DFT results

transition-state theory on HSE06-D3(BJ)//r²SCAN+rVV10 run on clean (2×2)-reconstructed GaAs(111)B surface, reaction Al(CH3)3(g) → Al(CH3)2* + CH3* (dissociative adsorption) at two atoms of one trimer (bare As and bare As), 1.66 nm² supercell (remark: r2SCAN+rVV10 missed its lab check on barriers) finished: log10 of the rate of crossing the barrier in s⁻¹ (from the gas at 1 Torr, per free site, 400 °C) = -5.1, log10 of the rate of crossing the barrier in s⁻¹ (from the gas at 1 Torr, per free site, 550 °C) = -4.0, log10 of the rate of crossing the barrier in s⁻¹ (from the gas at 1 Torr, per free site, 700 °C) = -3.2, log10 of the rate constant of crossing the barrier in s⁻¹ (from the adsorbed state, 400 °C) = 1.3, log10 of the rate constant of crossing the barrier in s⁻¹ (from the adsorbed state, 550 °C) = 3.3, log10 of the rate constant of crossing the barrier in s⁻¹ (from the adsorbed state, 700 °C) = 4.6
r²SCAN on r²SCAN+rVV10 geometries run on bare C54-TiSi2(001), F atom (bonded to B, and to Ti of the surface; one of 2 alike) of intact adsorbed BF3, coverage 0.64 per nm² (remark: the thin slab distorts; the surface is metastable, as it has a lower form) finished: Bader charge of F (ground state) = -0.84 e, Bader charge of F (with the core hole, counting its charge) = -0.07 e, adsorbate's gain of Bader electrons with the core hole (which overstates the charge transfer) = 0.47
LDA run on Gd-doped polar orthorhombic Hf0.5Zr0.5O2 (Pca2₁) with Gd on 6.25% of cation sites and charge-compensating vacancies on 1.56% of O sites, (001) film, +3% biaxial strain, Hf15Zr15Gd2O63 SQS cell, single domain, axis 1 = long axis, axis 3 ∥ P (fluorite reference) (remark: not checked against measurements) finished: piezoelectric constant d33,f of a clamped film (along its normal) = -7.49 pm/V
r2SCAN run on Σ61 (954)[-111] symmetric tilt grain boundary in fcc Rh (remark: not checked against measurements) finished: work of separation to the crystal's plain, relaxed faces = 3.95 J/m², work of cleaving the perfect crystal on the boundary's planes = 5.30 J/m²
PBEsol on r²SCAN+rVV10 geometries run on free-standing HfO2 slab (parent phase: polar orthorhombic Pca21, orientation: (001), cation layers: 6), c as the polar axis, negative surface decorated with H⁺ and positive surface with OH⁻, 3 of each per 1×2 cell of area 52 Å² (remark: not checked against measurements; sensitive to the arrangement of H) finished: vacuum level at the polarization's positive face minus that at its negative face = 0.69 eV
ωB97M-V//ωB97X-D3(BJ) run on gas-phase ion-pair formation e⁻ + Rh(EtCp)(C2H4)2 → Rh(EtCp)(C2H4)⁻ + C2H4⁺ + e⁻ (remark: not checked against measurements) finished: thermochemical threshold energy at 0 K = 10.80 eV
CCSD(T)//ωB97X-D3(BJ) run on the gas-phase ion-pair formation e⁻ + GeMeCl → GeCl⁺ + CH3⁻ + e⁻ (remark: not checked against measurements) finished: thermochemical threshold energy at 0 K = 10.03 eV
r²SCAN on HSE06 geometries run on c-Si, tellurium–vacancy pair, charge -1, spin 1/2, about Cs symmetry, nucleus: Si with 4 Si at 2.36 Å, 4.01 Å from the atom with the most spin, mean of 2 alike (remark: the isotropic part lacks core polarization) finished: isotropic ²⁹Si hyperfine coupling a = -13.3 MHz, axial ²⁹Si hyperfine coupling b (A∥ = a + 2b) = -2.42 MHz